Mg2Pb3 in R-3m, +3.6% shear strain between [0001] and [11-20] / HSE06 / calculated band-gap energy: 0.0 eV